Relaxed structures from a DFT study of Be on Si's site at the 90° Shockley partial in Si (Fd-3m)

They can include metastable forms and reference structures, such as a clean host or a free molecule. Learned potentials proposed many of the starting structures, and made any amorphous part.

The defect in the dipole's cell (BeSi575, charge +2), relaxed in r2SCAN:
576
Lattice="18.8602 -18.9094 0.0129 21.0645 18.9094 -0.0214 0 0 15.3992" pbc="T T T"
Si 19.625 -16.151 0.031
Si 21.82 -15.358 0.027
Si 15.06 -12.985 0.022
Si 21.723 -13 0.016
Si 17.284 -12.199 0.022
Si 23.912 -12.182 0.011
Si 10.551 -9.847 0.021
Si 17.258 -9.83 0.014
Si 23.88 -9.843 0.003
Si 19.485 -9.052 0.009
Si 19.522 -6.687 0.007
Si 8.258 -5.881 0.015
Si 15.072 -5.889 0.004
Si 34.724 -3.567 0.03
Si 8.181 -3.509 0.004
Si 15.175 -3.523 0.002
Si 21.869 -3.54 -0.002
Si 3.666 -2.76 0.03
Si 17.451 -2.752 -0.002
Si 17.762 -0.402 0.008
Si 1.059 0.393 0.05
Si 33.986 2.742 0.03
Si 7.338 2.784 0.004
Si 20.28 2.751 -0.001
Si 13.752 2.89 0.012
Si 29.392 3.421 0.045
Si 22.532 3.541 -0.005
Si 15.962 3.603 0
Si 36.209 3.556 0.016
Si 29.383 5.824 0.032
Si 16.02 5.94 0.005
Si 22.631 5.903 -0.001
Si 18.229 6.714 -0.001
Si 24.875 6.674 0.001
Si 31.617 6.666 0.007
Si 24.898 9.044 0.004
Si 18.243 9.065 0.007
Si 13.842 9.824 0.018
Si 27.132 9.829 0.017
Si 20.454 9.851 0.001
Si 13.8 12.159 0.047
Si 20.409 12.211 0.005
Si 27.102 12.206 0.007
Si 15.978 12.987 0.014
Si 22.623 12.994 0.003
Si 22.516 15.355 0.007
Si 18.045 16.15 0.022
Si 30.469 -2.838 0.081
Si 3.327 -0.402 0.093
Si 36.545 -0.407 0.06
Si 7.626 0.422 0.08
Si 34.259 0.374 0.052
Be 30.405 -0.678 0.303
Si 13.358 0.609 0.259
Si 11.141 0.61 1.254
Si 11.721 -3.421 1.808
Si 27.953 -0.541 1.773
Si 23.377 0.385 1.834
Si 10.581 2.86 1.759
Si 18.413 -12.983 1.945
Si 25.017 -12.969 1.923
Si 13.916 -12.216 1.949
Si 20.624 -12.2 1.939
Si 13.902 -9.832 1.935
Si 20.593 -9.84 1.932
Si 27.179 -9.834 1.901
Si 29.4 -9.115 1.921
Si 9.433 -9.03 1.948
Si 16.14 -9.045 1.941
Si 22.803 -9.048 1.929
Si 29.385 -6.799 1.919
Si 16.174 -6.671 1.94
Si 22.837 -6.694 1.924
Si 9.435 -6.628 1.935
Si 18.42 -5.899 1.932
Si 25.057 -5.923 1.911
Si 11.688 -5.818 1.872
Si 25.162 -3.567 1.907
Si 18.532 -3.534 1.933
Si 27.403 -2.851 1.91
Si 14.061 -2.698 1.906
Si 20.786 -2.747 1.917
Si 33.054 -0.489 1.935
Si 21.091 -0.396 1.899
Si 37.669 0.412 1.938
Si 23.656 2.738 1.903
Si 4.067 2.756 1.941
Si 16.979 2.757 1.93
Si 19.205 3.547 1.923
Si 25.953 3.481 1.893
Si 6.225 3.598 1.908
Si 12.717 3.724 1.916
Si 19.304 5.906 1.924
Si 26.007 5.863 1.912
Si 32.746 5.869 1.936
Si 12.736 6.03 1.926
Si 14.951 6.737 1.928
Si 21.529 6.696 1.922
Si 8.339 6.753 1.86
Si 28.273 9.033 1.94
Si 14.947 9.067 1.939
Si 21.557 9.06 1.927
Si 23.783 9.843 1.926
Si 17.144 9.858 1.928
Si 17.094 12.208 1.932
Si 23.75 12.211 1.93
Si 19.293 12.995 1.93
Si 25.975 13.007 1.932
Si 19.177 15.349 1.929
Si 21.372 16.144 1.928
Si 21.046 18.504 1.939
Si 16.306 -16.133 1.957
Si 18.515 -15.344 1.955
Si 31.564 -5.993 1.996
Si 31.473 -3.663 2.02
Si 4.823 -3.536 1.957
Si 33.615 -2.795 1.964
Si 7.05 -2.709 1.961
Si 14.54 -0.372 2.007
Si 4.464 0.408 2.011
Si 16.761 0.401 1.954
Si 30.525 2.659 2.024
Si 32.795 3.481 1.956
Si 28.265 6.633 1.958
Si 6.779 -0.344 2.113
Si 30.459 0.293 2.39
Si 11.236 -0.343 3.464
Si 26.726 0.336 3.649
Si 24.438 -0.411 3.746
Si 9.471 3.673 3.695
Si 26.088 -9.08 3.833
Si 26.093 -6.752 3.842
Si 12.794 -6.62 3.828
Si 28.311 -6.06 3.847
Si 21.754 -5.9 3.845
Si 21.872 -3.54 3.835
Si 24.107 -2.756 3.821
Si 10.657 -2.648 3.756
Si 36.572 -0.404 3.828
Si 34.278 0.389 3.785
Si 27.055 2.685 3.833
Si 13.692 2.779 3.823
Si 20.293 2.752 3.843
Si 22.547 3.537 3.826
Si 15.909 3.552 3.849
Si 22.642 5.904 3.839
Si 9.448 5.997 3.763
Si 18.211 6.692 3.846
Si 24.889 6.678 3.833
Si 11.644 6.761 3.848
Si 18.233 9.047 3.848
Si 24.915 9.058 3.844
Si 18.067 16.152 3.848
Si 19.635 -16.144 3.88
Si 21.827 -15.348 3.877
Si 15.069 -12.986 3.871
Si 21.726 -12.994 3.865
Si 17.292 -12.2 3.87
Si 23.923 -12.202 3.857
Si 10.549 -9.85 3.872
Si 23.886 -9.856 3.852
Si 17.265 -9.834 3.862
Si 19.49 -9.053 3.857
Si 12.779 -9.017 3.853
Si 19.528 -6.69 3.852
Si 15.057 -5.863 3.863
Si 8.32 -5.799 3.869
Si 28.335 -3.755 3.855
Si 34.752 -3.574 3.874
Si 15.134 -3.487 3.866
Si 8.305 -3.386 3.859
Si 3.643 -2.768 3.872
Si 17.43 -2.739 3.858
Si 3.314 -0.407 3.881
Si 17.746 -0.389 3.911
Si 1.077 0.403 3.862
Si 13.437 0.423 3.899
Si 20.023 0.397 3.851
Si 34.004 2.752 3.865
Si 7.293 2.886 3.859
Si 29.381 3.408 3.949
Si 36.226 3.558 3.861
Si 29.379 5.817 3.903
Si 15.997 5.905 3.853
Si 31.617 6.661 3.867
Si 11.635 9.08 3.853
Si 13.849 9.823 3.866
Si 20.444 9.84 3.851
Si 27.153 9.862 3.855
Si 13.818 12.151 3.887
Si 20.402 12.2 3.853
Si 27.144 12.255 3.851
Si 15.993 12.983 3.858
Si 22.613 12.985 3.852
Si 22.5 15.345 3.851
Si 30.467 -2.892 4.017
Si 7.694 0.596 4.129
Si 29.987 -0.638 4.573
Si 9.902 0.599 5.126
Si 27.749 -0.613 5.501
Si 10.447 2.842 5.628
Si 11.709 -3.429 5.741
Si 27.314 -2.893 5.749
Si 23.389 0.394 5.702
Si 25.913 3.507 5.742
Si 8.356 6.738 5.712
Si 16.3 -16.141 5.811
Si 18.51 -15.351 5.808
Si 18.41 -12.989 5.798
Si 25.018 -12.951 5.796
Si 13.942 -12.192 5.796
Si 20.621 -12.206 5.792
Si 13.915 -9.817 5.777
Si 20.586 -9.847 5.785
Si 27.192 -9.838 5.755
Si 22.795 -9.06 5.775
Si 29.401 -9.077 5.788
Si 9.429 -9.035 5.796
Si 16.15 -9.039 5.784
Si 29.398 -6.755 5.796
Si 16.183 -6.671 5.777
Si 22.821 -6.71 5.774
Si 9.431 -6.637 5.792
Si 31.602 -6.006 5.837
Si 18.429 -5.899 5.774
Si 25.032 -5.942 5.763
Si 11.68 -5.824 5.766
Si 4.806 -3.55 5.789
Si 25.102 -3.602 5.76
Si 18.546 -3.538 5.769
Si 33.699 -2.78 5.813
Si 7.02 -2.709 5.777
Si 14.021 -2.693 5.814
Si 20.799 -2.746 5.759
Si 21.125 -0.398 5.75
Si 33.447 -0.412 5.795
Si 4.302 0.403 5.835
Si 16.605 0.407 5.834
Si 37.69 0.406 5.752
Si 23.636 2.749 5.753
Si 4.071 2.769 5.791
Si 16.968 2.751 5.775
Si 19.203 3.54 5.763
Si 32.864 3.53 5.813
Si 6.234 3.622 5.803
Si 12.663 3.575 5.751
Si 12.706 5.919 5.758
Si 19.303 5.903 5.77
Si 25.992 5.881 5.761
Si 32.784 5.901 5.79
Si 14.917 6.694 5.776
Si 21.532 6.687 5.764
Si 28.243 6.66 5.797
Si 14.932 9.037 5.788
Si 28.262 9.05 5.783
Si 21.556 9.051 5.772
Si 17.138 9.827 5.772
Si 23.783 9.832 5.77
Si 17.102 12.175 5.77
Si 23.745 12.2 5.773
Si 19.294 12.99 5.777
Si 25.967 12.994 5.774
Si 19.185 15.35 5.775
Si 21.383 16.146 5.777
Si 21.089 18.512 5.769
Si 31.58 -3.683 5.894
Si 6.515 -0.376 5.891
Si 14.28 -0.334 5.942
Si 30.649 2.68 5.891
Si 31.268 0.378 6.219
Si 9.806 -0.377 7.316
Si 26.786 0.335 7.5
Si 10.405 -2.682 7.6
Si 24.472 -0.409 7.61
Si 27.039 2.694 7.649
Si 9.465 3.665 7.587
Si 9.44 5.987 7.639
Si 19.634 -16.147 7.734
Si 21.827 -15.351 7.729
Si 15.068 -12.984 7.726
Si 21.732 -12.991 7.718
Si 17.29 -12.196 7.724
Si 23.921 -12.167 7.711
Si 10.548 -9.851 7.722
Si 17.259 -9.829 7.715
Si 23.896 -9.823 7.704
Si 12.783 -9.042 7.702
Si 19.485 -9.049 7.709
Si 26.105 -9.045 7.677
Si 12.814 -6.658 7.677
Si 19.52 -6.686 7.706
Si 26.126 -6.704 7.689
Si 8.254 -5.879 7.715
Si 15.071 -5.89 7.703
Si 21.747 -5.9 7.697
Si 28.338 -5.939 7.709
Si 28.385 -3.594 7.714
Si 34.798 -3.628 7.707
Si 8.177 -3.508 7.705
Si 15.175 -3.524 7.699
Si 21.86 -3.538 7.693
Si 3.665 -2.761 7.73
Si 17.451 -2.752 7.692
Si 24.095 -2.751 7.68
Si 17.77 -0.402 7.694
Si 36.72 -0.404 7.711
Si 20.018 0.397 7.661
Si 34.518 0.384 7.689
Si 34.015 2.72 7.741
Si 7.336 2.784 7.705
Si 20.281 2.751 7.69
Si 13.755 2.888 7.71
Si 29.341 3.442 7.736
Si 22.533 3.537 7.681
Si 15.965 3.602 7.698
Si 36.225 3.56 7.725
Si 29.366 5.838 7.717
Si 16.022 5.94 7.701
Si 22.63 5.9 7.692
Si 11.648 6.728 7.677
Si 18.232 6.713 7.696
Si 24.875 6.669 7.691
Si 31.609 6.659 7.709
Si 11.643 9.05 7.684
Si 24.896 9.041 7.699
Si 18.245 9.065 7.702
Si 13.85 9.817 7.717
Si 20.456 9.848 7.699
Si 27.129 9.829 7.71
Si 20.411 12.208 7.703
Si 27.098 12.206 7.704
Si 16.015 12.944 7.698
Si 22.624 12.992 7.702
Si 22.515 15.354 7.705
Si 18.095 16.139 7.71
Si 30.595 -2.857 7.846
Si 3.33 -0.401 7.797
Si 1.067 0.396 7.758
Si 7.618 0.421 7.782
Si 13.824 12.149 7.75
Si 13.361 0.607 7.959
Si 31.144 -0.618 8.373
Si 11.143 0.609 8.952
Si 33.322 -0.601 9.431
Si 11.722 -3.421 9.507
Si 27.606 -0.432 9.539
Si 23.33 0.392 9.535
Si 10.584 2.858 9.457
Si 18.414 -12.985 9.646
Si 25.019 -12.967 9.622
Si 13.892 -12.245 9.647
Si 20.624 -12.2 9.64
Si 13.889 -9.853 9.634
Si 20.592 -9.841 9.631
Si 27.183 -9.831 9.599
Si 16.129 -9.057 9.64
Si 29.403 -9.108 9.615
Si 9.429 -9.03 9.647
Si 22.801 -9.046 9.628
Si 29.395 -6.789 9.618
Si 16.166 -6.68 9.639
Si 22.831 -6.693 9.622
Si 9.433 -6.628 9.634
Si 18.412 -5.904 9.63
Si 25.046 -5.915 9.611
Si 11.687 -5.818 9.571
Si 25.139 -3.561 9.608
Si 18.523 -3.538 9.63
Si 33.737 -2.894 9.648
Si 27.353 -2.79 9.633
Si 14.064 -2.698 9.605
Si 20.772 -2.749 9.613
Si 21.063 -0.396 9.594
Si 16.775 0.4 9.65
Si 23.634 2.742 9.603
Si 4.067 2.756 9.644
Si 16.984 2.757 9.629
Si 32.727 3.398 9.647
Si 19.212 3.546 9.623
Si 25.924 3.49 9.597
Si 6.225 3.598 9.609
Si 12.72 3.72 9.615
Si 32.717 5.813 9.63
Si 19.306 5.907 9.625
Si 25.996 5.869 9.612
Si 12.74 6.025 9.623
Si 14.955 6.732 9.627
Si 21.533 6.692 9.622
Si 8.341 6.756 9.558
Si 28.266 9.038 9.636
Si 14.954 9.06 9.64
Si 21.556 9.057 9.628
Si 23.783 9.839 9.626
Si 17.152 9.85 9.631
Si 17.106 12.197 9.64
Si 23.747 12.209 9.632
Si 19.302 12.99 9.634
Si 25.972 13.004 9.633
Si 19.189 15.344 9.639
Si 21.381 16.143 9.634
Si 16.313 -16.14 9.664
Si 18.519 -15.345 9.659
Si 31.589 -6.023 9.708
Si 4.818 -3.537 9.66
Si 7.046 -2.709 9.663
Si 14.55 -0.372 9.704
Si 4.452 0.406 9.722
Si 37.688 0.407 9.67
Si 30.381 2.655 9.719
Si 28.251 6.641 9.652
Si 21.059 18.503 9.657
Si 31.567 -3.701 9.774
Si 6.771 -0.345 9.817
Si 29.787 0.349 9.976
Si 11.242 -0.344 11.162
Si 26.512 0.366 11.435
Si 9.472 3.67 11.393
Si 23.882 -9.859 11.549
Si 26.084 -9.083 11.529
Si 26.085 -6.754 11.534
Si 19.516 -6.698 11.55
Si 12.792 -6.624 11.527
Si 28.301 -6.054 11.534
Si 21.739 -5.907 11.543
Si 28.324 -3.746 11.534
Si 21.847 -3.549 11.535
Si 24.069 -2.762 11.524
Si 10.659 -2.648 11.455
Si 24.302 -0.406 11.496
Si 36.515 -0.412 11.533
Si 34.2 0.339 11.467
Si 13.695 2.779 11.523
Si 20.293 2.751 11.549
Si 22.546 3.535 11.538
Si 15.913 3.55 11.549
Si 22.642 5.902 11.545
Si 9.449 5.994 11.459
Si 24.888 6.676 11.542
Si 11.645 6.755 11.542
Si 11.637 9.072 11.545
Si 24.914 9.056 11.548
Si 19.631 -16.148 11.586
Si 21.824 -15.351 11.579
Si 15.054 -13.004 11.567
Si 21.723 -12.997 11.565
Si 17.279 -12.212 11.567
Si 23.92 -12.204 11.556
Si 10.546 -9.859 11.566
Si 17.256 -9.844 11.56
Si 19.481 -9.061 11.555
Si 12.774 -9.022 11.55
Si 15.055 -5.865 11.562
Si 8.319 -5.8 11.568
Si 34.779 -3.6 11.612
Si 15.135 -3.488 11.567
Si 8.306 -3.386 11.559
Si 3.639 -2.769 11.58
Si 17.43 -2.74 11.56
Si 3.299 -0.41 11.598
Si 17.75 -0.39 11.617
Si 1.055 0.396 11.596
Si 13.444 0.422 11.597
Si 20.027 0.396 11.565
Si 26.994 2.696 11.556
Si 33.97 2.712 11.55
Si 7.295 2.884 11.558
Si 36.196 3.537 11.552
Si 29.354 5.835 11.604
Si 16 5.904 11.554
Si 31.604 6.648 11.559
Si 18.213 6.693 11.551
Si 18.232 9.05 11.559
Si 13.854 9.806 11.569
Si 20.444 9.84 11.555
Si 27.152 9.858 11.559
Si 13.829 12.128 11.601
Si 20.399 12.201 11.563
Si 27.144 12.252 11.553
Si 16.003 12.964 11.574
Si 22.611 12.984 11.557
Si 22.495 15.345 11.562
Si 18.077 16.151 11.561
Si 30.456 -2.878 11.692
Si 29.318 3.443 11.657
Si 7.697 0.594 11.828
Si 29.898 -0.618 12.14
Si 9.906 0.599 12.823
Si 27.707 -0.649 13.151
Si 10.448 2.843 13.327
Si 27.186 -9.848 13.449
Si 25.078 -3.624 13.447
Si 11.711 -3.43 13.44
Si 27.282 -2.927 13.437
Si 12.664 3.575 13.449
Si 8.354 6.731 13.408
Si 16.275 -16.151 13.506
Si 18.492 -15.362 13.505
Si 18.398 -12.999 13.496
Si 25.015 -12.956 13.494
Si 13.932 -12.197 13.49
Si 20.61 -12.216 13.49
Si 20.577 -9.856 13.483
Si 13.911 -9.821 13.474
Si 22.786 -9.071 13.473
Si 29.397 -9.094 13.476
Si 9.43 -9.037 13.493
Si 16.147 -9.043 13.483
Si 29.387 -6.779 13.474
Si 16.181 -6.674 13.477
Si 22.807 -6.722 13.469
Si 9.433 -6.638 13.489
Si 25.015 -5.961 13.456
Si 31.584 -6.011 13.524
Si 18.426 -5.902 13.476
Si 11.681 -5.825 13.465
Si 4.808 -3.552 13.491
Si 18.543 -3.541 13.474
Si 33.638 -2.774 13.503
Si 7.022 -2.71 13.477
Si 14.023 -2.693 13.515
Si 20.795 -2.749 13.469
Si 21.108 -0.399 13.488
Si 33.273 -0.419 13.486
Si 4.308 0.402 13.538
Si 16.607 0.406 13.539
Si 23.361 0.396 13.47
Si 37.584 0.386 13.491
Si 23.632 2.75 13.475
Si 30.618 2.68 13.545
Si 4.071 2.766 13.491
Si 16.968 2.75 13.479
Si 19.203 3.539 13.469
Si 25.909 3.512 13.479
Si 32.835 3.523 13.491
Si 6.234 3.618 13.502
Si 12.705 5.92 13.457
Si 19.304 5.902 13.474
Si 25.991 5.884 13.479
Si 32.775 5.894 13.481
Si 14.918 6.691 13.478
Si 21.532 6.687 13.469
Si 28.243 6.66 13.515
Si 14.932 9.033 13.496
Si 28.263 9.048 13.492
Si 21.557 9.051 13.476
Si 17.134 9.834 13.485
Si 23.783 9.832 13.474
Si 17.091 12.186 13.498
Si 23.746 12.2 13.476
Si 19.285 12.997 13.487
Si 25.969 12.992 13.477
Si 19.171 15.359 13.495
Si 21.37 16.148 13.491
Si 21.023 18.507 13.496
Si 31.522 -3.693 13.587
Si 6.519 -0.377 13.591
Si 14.281 -0.334 13.643
Si 31.07 0.366 13.873
Si 9.811 -0.377 15.012
Si 26.923 0.3 15.209
Si 10.408 -2.682 15.299
Si 24.545 -0.426 15.336
Si 9.466 3.666 15.286
Si 9.439 5.988 15.338
Si 26.086 -9.078 15.374
Si 12.787 -9.039 15.401
Si 12.816 -6.656 15.376
Si 26.093 -6.748 15.38
Si 28.302 -6.026 15.392
Si 21.751 -5.903 15.398
Si 28.342 -3.714 15.373
Si 24.111 -2.76 15.381
Si 20.006 0.398 15.386
Si 27.089 2.675 15.361
Si 11.646 6.73 15.376
Si 11.637 9.051 15.382
